First-principles data

Formula	Theory	Remark	Allen–Feldman (AF) thermal conductivity at T = 300 K [W m-1 K-1]	α(300 K) [mm²/s]
glassy SiAlOxNy (Si:Al = 70:30, O:N = 65:35)	r2SCAN+rVV10	a learned potential made the glass; this method failed its lab check; its conductivities tend to be low	1.14	0.554
glassy Zn₀.₆₆In₀.₂₉Si₀.₀₅O₁.₁₉₅	r2SCAN+rVV10	a learned potential made the glass; this method failed its lab check; its conductivities tend to be low	0.730	0.278
glassy SiAlYOxNy (Si:Al:Y = 65:30:5, O:N = 45:55)	r2SCAN+rVV10	a learned potential made the glass; this method failed its lab check; its conductivities tend to be low	1.17	0.559
glassy C₀.₈₃Si₀.₁₇ (2.499 g/cm3)	r2SCAN+rVV10	a learned potential made the glass; this method failed its lab check; its conductivities tend to be low	1.33	0.703
glassy Ge₀.₀₅Sb₀.₃₉Se₀.₅₆	r2SCAN+rVV10	a learned potential made the glass; this method failed its lab check; its conductivities tend to be low	0.165	0.127
glassy SiAlOxNy (Si:Al = 87:13, O:N = 57:43)	r2SCAN+rVV10	a learned potential made the glass; this method failed its lab check; its conductivities tend to be low	1.10	0.562
glassy In₀.₃₉Sn₀.₃₉Ga₀.₂₂O₁.₇	r2SCAN+rVV10	a learned potential made the glass; this method failed its lab check; its conductivities tend to be low	0.808	0.324
glassy La₀.₄Zr₀.₃₁Ti₀.₂₉O₁.₈	r2SCAN+rVV10	a learned potential made the glass; this method failed its lab check; its conductivities tend to be low	0.847	0.357
amorphous Ti60Bi40 oxide	r2SCAN+rVV10	a learned potential made the glass; this method failed its lab check; its conductivities tend to be low	0.802	0.340
amorphous Si36As28Se36	r2SCAN+rVV10	a learned potential made the glass; this method failed its lab check; its conductivities tend to be low	0.185	0.138
glassy Sn₀.₂₉In₀.₂₈Al₀.₂₅Zn₀.₁₈O₁.₅₅₅	r2SCAN+rVV10	a learned potential made the glass; this method failed its lab check; its conductivities tend to be low	0.803	0.321
amorphous Sb7S50Te43	r2SCAN+rVV10	a learned potential made the glass; this method failed its lab check; its conductivities tend to be low	0.147	0.115
glassy Ge₀.₄₄Si₀.₂₂Se₀.₃₄	r2SCAN+rVV10	a learned potential made the glass; this method failed its lab check; its conductivities tend to be low	0.250	0.163
amorphous Si66Zn18Al16 oxide	r2SCAN+rVV10	a learned potential made the glass; this method failed its lab check; its conductivities tend to be low	0.871	0.454
glassy Ge₀.₂₅Si₀.₃₂Se₀.₄₃	r2SCAN+rVV10	a learned potential made the glass; this method failed its lab check; its conductivities tend to be low	0.212	0.148
amorphous Si52Al48 oxynitride with 16% N	r2SCAN+rVV10	a learned potential made the glass; this method failed its lab check; its conductivities tend to be low	1.15	0.544
glassy SiOxNy (O:N = 95:5)	r2SCAN+rVV10	a learned potential made the glass; the cells have voids; this method failed its lab check; its conductivities tend to be low	0.957	0.575
amorphous Al70Si25Zr5 oxide	r2SCAN+rVV10	a learned potential made the glass; this method failed its lab check; its conductivities tend to be low	1.20	0.537
glassy Al₀.₈₈Hf₀.₁₂O₁.₅₆	r2SCAN+rVV10	a learned potential made the glass; this method failed its lab check; its conductivities tend to be low	1.27	0.511
glassy Ge₀.₀₉Se₀.₉₁	r2SCAN+rVV10	a learned potential made the glass; this method failed its lab check; its conductivities tend to be low	0.128	0.101
amorphous Hf oxynitride with 49% N	r2SCAN+rVV10	a learned potential made the glass; this method failed its lab check; its conductivities tend to be low	0.835	0.340
amorphous Si55C45 at 2.680 g/cm³	r2SCAN+rVV10	a learned potential made the glass; this method failed its lab check; its conductivities tend to be low	1.21	0.596
glassy Si₀.₈₂P₀.₁₈O₂.₀₉	r2SCAN+rVV10	a learned potential made the glass; this method failed its lab check; its conductivities tend to be low	0.882	0.523
glassy In₀.₁₅Ge₀.₂₁Te₀.₆₄	r2SCAN+rVV10	a learned potential made the glass; this method failed its lab check; its conductivities tend to be low	0.138	0.115